Formula & Space group & Case & Theory & Result \\
\hline
RuO2 & P4_2/mnm & -1% uniaxial strain along [001] & r2SCAN & ρλ figure of merit for c-axis transport 13.76 10⁻¹⁶ Ω m²; strain energy 1.452 meV per atom; longitudinal stress in uniaxial tension (+) or compression (−) -4.256 GPa \\
gamma TiAl & - & - & PBEsol & ρλ figure of merit for c-axis transport 10.15 10⁻¹⁶ Ω m² \\
SrZn5 & P6/mmm & - & PBEsol & ρλ figure of merit for c-axis transport 10.75 10⁻¹⁶ Ω m² \\
alpha-Ti & P6_3/mmc & at 4.5 GPa & optB88-vdW & ρλ figure of merit for c-axis transport 9.587 10⁻¹⁶ Ω m² \\
Pt2Ga3 & P-3m1 & +1.5% biaxial strain in the (0001) plane, other dimensions held & PBEsol & ρλ figure of merit for c-axis transport 23.58 10⁻¹⁶ Ω m²; strain energy 6.513 meV per atom; average in-plane stress (tensile positive) 4.218 GPa \\
hexagonal WC & P-6m2 & +2% biaxial strain in the (0001) plane & r2SCAN & ρλ figure of merit for c-axis transport 37.20 10⁻¹⁶ Ω m²; strain energy 22.89 meV per atom; average in-plane stress (tensile positive) 16.80 GPa \\
TaNbSi4 & P4/mmm & - & PBEsol & ρλ figure of merit for c-axis transport 15.61 10⁻¹⁶ Ω m²; νH 0.205 \\
GePdSi & P4/nmm & - & PBEsol & ρλ figure of merit for c-axis transport 7.281 10⁻¹⁶ Ω m² \\
ordered Ta0.4Nb0.6 & R-3m & on the lattice of Ta2Mo3 & r2SCAN & ρλ figure of merit for c-axis transport 5.368 10⁻¹⁶ Ω m² \\
LaRuSi3 & I4mm & - & PBEsol & ρλ figure of merit for c-axis transport 12.21 10⁻¹⁶ Ω m² \\
rock salt ScAs & Fm-3m & +2.4% biaxial strain in the (001) plane & r2SCAN & ρλ figure of merit for c-axis transport 54.14 10⁻¹⁶ Ω m²; strain energy 15.36 meV per atom; average in-plane stress (tensile positive) 4.695 GPa \\
WRuN & P4/nmm & - & r2SCAN & ρλ figure of merit for c-axis transport 17.70 10⁻¹⁶ Ω m² \\